Calculated properties

Task: estimate the HSE06 hybrid DFT result for LaHfAu2Ga2 (P-6m2).
Answer: mean density of states in a window of roughly ±0.2 eV centred on EF 0.584 states/eV per atom